formula; case; method; remark; initial-state ΔBE(O 1s) vs. the O mean in the defect-free film [eV]; O 1s binding energy shift in the initial-state approximation, relative to the same atom without the defect [eV]
a-InGaZnO₄ cooled at a rate of 270 × 10¹² K/s; "O atom (neighbours Ga at 1.92 Å (which has 4 O), Zn at 2.16 Å (4 O), In at 2.16 Å (6 O), In at 2.23 Å (5 O); 1.53 Å from the defect) at an O vacancy (charge +2; the missing O was bonded to 1 In and 2 Ga; nearest metals Ga at 2.0 Å, In at 2.1 Å, In at 2.8 Å, Ga at 3.0 Å and Ga at 3.1 Å)"; r2SCAN; "not checked against measurements; a learned potential made the glass; without the cell's charged background, about 0.2 eV higher per unit of positive charge; with the core hole its sign may differ"; 1.28; 0.83